First-principles data

According to r2SCAN, Ba1 Mg2 Sb2 [No. 164] has a magnetization M of 0.00 μ_B/atom.